First-principles data

HSE06 hybrid DFT gives the N_{O}-F_{O} associate in bixbyite indium oxide (charge +1, spin 1/2, about C1 symmetry, nucleus: O with 4 In at 2.17 to 2.22 Å, 2.91 Å from the atom with the most spin) an isotropic hyperfine parameter a for ¹⁷O of -8.78 MHz, an electron–nuclear dipolar coupling constant T for ¹⁷O (A∥ = A_iso + 2T) of -7.25 MHz, a ¹⁷O quadrupolar coupling constant CQ of 1.94 MHz, a quadrupolar asymmetry parameter ηQ of 0.88, a Voronoi spin population of the atom of 0.038 electrons and a site-projected net spin of s character (PAW sphere) of 0.001 electrons. HSE06 hybrid DFT predicts that interstitial Fe in monoclinic HfO2 in P21/c (charge +2, spin 2, about Ci symmetry, nucleus: O with 1 Fe at 1.98 Å and 3 Hf at 2.11 to 2.21 Å, 1.98 Å from the atom with the most spin, mean of 2 alike) has an isotropic hyperfine parameter a for ¹⁷O of -9.72 MHz, an electron–nuclear dipolar coupling constant T for ¹⁷O (A∥ = A_iso + 2T) of -2.29 MHz, a ¹⁷O quadrupolar coupling constant CQ of -1.47 MHz, a quadrupolar asymmetry parameter ηQ of 0.56, a Voronoi spin population of the atom of 0.078 electrons and a site-projected net spin of s character (PAW sphere) of 0.005 electrons. PBEsol on HSE06 geometries gives P_{Al} in corundum (alumina) (charge -3, spin 1/2, about C1 symmetry, nucleus: O with 4 Al at 1.83 to 2.00 Å, 2.82 Å from the atom with the most spin) (remark: this charge is never the stable one) an isotropic hyperfine parameter a for ¹⁷O of -58.0 MHz, an electron–nuclear dipolar coupling constant T for ¹⁷O (A∥ = A_iso + 2T) of -6.16 MHz, a ¹⁷O quadrupolar coupling constant CQ of 2.02 MHz and a Voronoi spin population of the atom of 0.062 electrons. PBEsol on HSE06 geometries predicts that interstitial O in HfZrO4 in Pc (polar orthorhombic phase, Hf and Zr in alternate (001) planes, charge +1, spin 1/2, about C1 symmetry, nucleus: O with 2 Zr at 2.04 to 2.21 Å and 1 Hf at 2.14 Å, 2.45 Å from the atom with the most spin) (remark: this charge is never the stable one) has an isotropic hyperfine parameter a for ¹⁷O of -3.19 MHz, an electron–nuclear dipolar coupling constant T for ¹⁷O (A∥ = A_iso + 2T) of -9.55 MHz, a ¹⁷O quadrupolar coupling constant CQ of 1.06 MHz and a Voronoi spin population of the atom of 0.061 electrons. r²SCAN on HSE06 geometries gives interstitial Fe in α-quartz SiO2 in P3221 (charge +2, spin 2, about C1 symmetry, nucleus: O with 2 Si at 1.66 to 1.67 Å and 1 Fe at 2.25 Å, 2.25 Å from the atom with the most spin) (remark: in a test radical the isotropic part was over 25% off the all-electron value) an isotropic hyperfine parameter a for ¹⁷O of -9.67 MHz and an electron–nuclear dipolar coupling constant T for ¹⁷O (A∥ = A_iso + 2T) of -2.13 MHz. PBEsol on HSE06 geometries predicts that F on O's site next to a vacancy of Ga in beta-Ga2O3 in C2/m (charge +1, spin 3/2, on the Ga site with 4 O at a mean 1.84 Å and the O site with 3 Ga at a mean 1.91 Å, about Cs symmetry, nucleus: O with 3 Ga at 1.85 to 1.96 Å, 2.53 Å from the atom with the most spin, mean of 2 alike) (remark: the ground state is unsure) has an isotropic hyperfine parameter a for ¹⁷O of -6.68 MHz, an electron–nuclear dipolar coupling constant T for ¹⁷O (A∥ = A_iso + 2T) of -8.85 MHz, a ¹⁷O quadrupolar coupling constant CQ of 2.98 MHz and a Voronoi spin population of the atom of 0.162 electrons. DD-PBE0 on HSE06 geometries predicts that Mn_{Ga} in IGZO (InGaZnO4) in P2/m (Ga and Zn ordered in rows, charge +1, spin 3/2, about Cs symmetry, nucleus: O with 1 Mn at 1.85 Å, 1 Ga at 1.90 Å and 1 Zn at 2.07 Å, 1.85 Å from the atom with the most spin, mean of 2 alike) has an isotropic hyperfine parameter a for ¹⁷O of -10.6 MHz, an electron–nuclear dipolar coupling constant T for ¹⁷O (A∥ = A_iso + 2T) of 4.54 MHz, a ¹⁷O quadrupolar coupling constant CQ of 5.81 MHz and a Voronoi spin population of the atom of 0.038 electrons. HSE06 hybrid DFT gives interstitial H next to interstitial H in monoclinic ZrO2 in P21/c (charge +1, spin 1/2, about C1 symmetry, nucleus: O with 4 Zr at 2.14 to 2.29 Å, 2.14 Å from the atom with the most spin) (remark: this charge is never the stable one) an isotropic hyperfine parameter a for ¹⁷O of 1.28 MHz, an electron–nuclear dipolar coupling constant T for ¹⁷O (A∥ = A_iso + 2T) of -6.37 MHz, a ¹⁷O quadrupolar coupling constant CQ of -0.38 MHz, a quadrupolar asymmetry parameter ηQ of 0.75, a Voronoi spin population of the atom of 0.072 electrons and a p-orbital spin population in the atom's PAW sphere of 0.015 electrons. DD-PBE0 on HSE06 geometries gives the V_{Zn}-Li_{Zn} associate in wurtzite zinc oxide in P6_3mc (charge -2, spin 1/2, about C1 symmetry, nucleus: O with 3 Zn at 1.93 to 1.94 Å and 1 Li at 1.96 Å, 2.95 Å from the atom with the most spin) an isotropic hyperfine parameter a for ¹⁷O of -6.25 MHz, an electron–nuclear dipolar coupling constant T for ¹⁷O (A∥ = A_iso + 2T) of -4.88 MHz, a ¹⁷O quadrupolar coupling constant CQ of 2.74 MHz and a Voronoi spin population of the atom of 0.026 electrons.